{"compound": "InRhTeO6", "space_group": "P-31c", "method": "r²SCAN", "elastic stiffness constant C11 [GPa]": 337, "elastic stiffness constant C12 [GPa]": 147, "elastic stiffness constant C13 [GPa]": 121, "elastic stiffness constant C33 [GPa]": 198, "elastic stiffness constant C44 [GPa]": 84.6, "elastic stiffness constant C15 [GPa]": -6.0}
{"compound": "La(BF4)3", "space_group": "P6_3/m", "method": "r²SCAN", "elastic stiffness constant C11 [GPa]": 21.7, "elastic stiffness constant C12 [GPa]": 12.7, "elastic stiffness constant C13 [GPa]": 18.0, "elastic stiffness constant C33 [GPa]": 72.4, "elastic stiffness constant C44 [GPa]": 17.5}
{"compound": "Sn6Te3SeS2", "space_group": "C2/m", "method": "r2SCAN+rVV10", "elastic stiffness constant C46 [GPa]": 23.3}
{"compound": "Sr6P3N", "space_group": "R-3", "method": "r2SCAN+rVV10", "elastic stiffness constant C15 [GPa]": 4.9}
{"compound": "HfW2Mn9", "space_group": "R-3m", "method": "r²SCAN", "elastic stiffness constant C11 [GPa]": 228, "elastic stiffness constant C12 [GPa]": 40.2, "elastic stiffness constant C13 [GPa]": 41.0, "elastic stiffness constant C33 [GPa]": 236, "elastic stiffness constant C44 [GPa]": 85.2, "elastic stiffness constant C14 [GPa]": 1.7}
{"compound": "NdTaO4", "space_group": "P21/c", "method": "r²SCAN", "elastic stiffness constant C11 [GPa]": 204, "elastic stiffness constant C12 [GPa]": 91.6, "elastic stiffness constant C13 [GPa]": 88.5, "elastic stiffness constant C22 [GPa]": 298, "elastic stiffness constant C23 [GPa]": 131, "elastic stiffness constant C33 [GPa]": 293}
{"compound": "La4Sb3O4", "space_group": "Amm2", "method": "r²SCAN", "elastic stiffness constant C44 [GPa]": 34.6, "elastic stiffness constant C55 [GPa]": 21.9, "elastic stiffness constant C66 [GPa]": 47.5}
{"compound": "AgBi2IrO8", "space_group": "Cmmm", "method": "r²SCAN", "elastic stiffness constant C55 [GPa]": 52.3, "elastic stiffness constant C66 [GPa]": 24.6}
{"compound": "Sc4TaN5", "space_group": "Immm", "method": "r²SCAN", "elastic stiffness constant C11 [GPa]": 475, "elastic stiffness constant C12 [GPa]": 114, "elastic stiffness constant C13 [GPa]": 129, "elastic stiffness constant C22 [GPa]": 513, "elastic stiffness constant C23 [GPa]": 114, "elastic stiffness constant C33 [GPa]": 475}
{"compound": "SrRhZn3", "space_group": "C2/m", "method": "r²SCAN", "elastic stiffness constant C46 [GPa]": 12.1}
{"compound": "Y2Pt4In3Sn", "space_group": "P-4m2", "method": "r²SCAN", "elastic stiffness constant C11 [GPa]": 141, "elastic stiffness constant C12 [GPa]": 99.6, "elastic stiffness constant C13 [GPa]": 107, "elastic stiffness constant C33 [GPa]": 165, "elastic stiffness constant C44 [GPa]": 25.5, "elastic stiffness constant C66 [GPa]": 51.3}
{"compound": "MnSeO4", "space_group": "Pmn2_1", "method": "r2SCAN+U", "elastic stiffness constant C44 [GPa]": 41.8, "elastic stiffness constant C55 [GPa]": 26.4, "elastic stiffness constant C66 [GPa]": 27.7}